First-principles data

Compound; Case; Theory; Remark; Result
ZnO (wurtzite, P6_3mc); (0001) film, +2% biaxial strain, lowest-barrier unconstrained switching path found, 48 f.u.; r2SCAN+rVV10; not checked against measurements; switching barrier 57.9 meV per formula unit
wurtzite AlN; P_Al defect, q = +2, defect density 1×10²⁰ cm⁻³, RTA at 300 K, without phonon-carrier scattering; HSE06 (partly with r2SCAN force constants) + T-matrix and Boltzmann transport; "the same calculation in r2SCAN missed its lab check on dopants that give free carriers; the defect's scattering is probably a little low"; "phonon frequency (below which 50% of the heat is carried) 4.2 THz; phonon mean free path (below which 50% of the heat is carried) 450 nm"
am-InGaZnO4; "Zn atom (bonded to 4 O; 3.27 Å from the defect) at interstitial H (charge +1; as a hydroxyl; nearest metals In at 2.6 Å, Ga at 2.7 Å, Zn at 2.7 Å, Zn at 2.8 Å and Ga at 3.0 Å)"; LAK on r2SCAN geometries; "such values missed their lab check; a learned potential made the glass"; quadrupole coupling C_Q of ⁶⁷Zn 15.9 MHz
amorphous In-Ga oxide (In:Ga = 3:1); "In atom (neighbours O at 2.10, 2.12, 2.15, 2.19, 2.22 and 2.41 Å; nearest metal Ga at 2.95 Å), defect-free, quenched sample 4"; r2SCAN ΔSCF; "not checked against measurements; a learned potential made the glass"; core-level In 3d binding-energy shift (relative to its element's mean in the defect-free film) -0.18 eV
wz-Al0.75Sc0.25N with Zr and compensating vacancies on 6.25% and 2.08% of the cation lattice sites, respectively; (0001) film, biaxial strain ε = -3%, one quasi-random cation arrangement in an Al32Sc12Zr3N48 cell; r2SCAN meta-GGA; the same calculation in r2SCAN+rVV10 missed its lab check; electromechanical coupling kt² 8.8 %
a-InGaZnO (In:Ga:Zn = 1:3:6); "Zn atom (bonded to 4 O; 3.65 Å from the defect) at interstitial H (charge +1; as a hydroxyl; nearest metals Zn at 2.4 Å, Zn at 2.5 Å, Zn at 2.7 Å, Ga at 2.9 Å and In at 2.9 Å)"; r2SCAN meta-GGA; "not checked against measurements; a learned potential made the glass; without the cell's charged background, about 0.2 eV higher per unit of positive charge; with the core hole its sign may differ"; "initial-state Zn 1s binding-energy shift (relative to its element's mean in the defect-free film) 0.03 eV; initial-state Zn 1s binding-energy shift (relative to the same atom without the defect) 0.00 eV"
HI* dissociation into H* and I* on O-precovered, Si-terminated tetragonal MoSi2(112) (14.5 O/nm²); lateral cell area: 1.24 nm²; optB88-vdW//rev-vdW-DF2; "the same calculation in rev-vdW-DF2 missed its lab check on clean surfaces' barriers; the surface itself rearranges; the layer has a lower arrangement that the search missed; may include a further rebuilding of the surface; the products may have a lower form, or attract"; reverse activation barrier from the separately adsorbed products 1.83 eV
Si0.5Ge0.5(100)-(2×1), with one F on each dimer atom; "etch step (*Si)SiF3 → *SiF + SiF2(g) (SiF2 leaving; once the site has reacted with 2 F2), at a site where one Si atom starts bonded to F at 1.56, F at 1.59, F at 1.60, Si at 2.34 Å, 1.22 nm² cell"; RPBE//r2SCAN+rVV10; "r2SCAN+rVV10 missed its lab check on desorption; one random arrangement of the alloy"; reaction energy (to the separated products) 1.31 eV
gas-phase reaction ReCl3 → ReCl2 + Cl; -; r2SCAN-D4//PBE0-D3(BJ); a ground state's spin is unsure; bond dissociation enthalpy at 298 K 333.4 kJ/mol
bare alpha-Al2O3(0001); "etch step *Al + *OH + HF(g) → *Al-F + H2O(g) (HF turning OH into H2O; once the site has reacted with 1 HF), A = 1.37 nm² per surface cell"; r2SCAN+rVV10; "not checked against measurements; a barrierless path may exist; a higher saddle may lie on the way; a lower path may exist; a surface atom is also pulled from its site; the saddle covers only a later part of the step; the saddle covers only part of the step"; reverse barrier (from the adsorbed products) 0.79 eV
monoclinic HfO2(-111) ALD starting surface with 2.3 terminal hydroxyls and 2.3 bridging hydroxyls (OH) per nm²; reaction O-H* + MoCl5 → O-MoCl4* + HCl (first ligand exchange), lateral cell area of 1.31 nm²; RPBE//r2SCAN+rVV10; not checked against measurements; reaction energy (from the separated reactants to the separated products, at the best site found) -0.70 eV
gaseous SeCl2; name: selenium dichloride; PBE0-D3(BJ)//ωB97X-D3(BJ); this method's mean absolute error is over its lab check's limit; adiabatic electron affinity 2.47 eV